Calculated properties

formula & space group & case & theory & remark & result \\
\hline
NiFe & Pm$\bar{3}$m, No. 221 & - & SevenNet-l3i5 (machine-learned potential) & doubtful: the cell is unstable against strain in DFT & elastic constant C$_{11}$ 178.0 GPa; elastic constant C$_{12}$ 194.8 GPa; elastic constant C$_{44}$ 133.7 GPa \\
YTlTe$_2$ & I4/mcm, No. 140 & on the lattice of ScTlTe2 & PET-MAD-S 1.6 (machine-learned potential) & - & elastic constant C$_{11}$ 30.66 GPa; elastic constant C$_{12}$ 11.06 GPa; elastic constant C$_{13}$ 13.45 GPa; elastic constant C$_{33}$ 72.03 GPa; elastic constant C$_{44}$ -15.81 GPa \\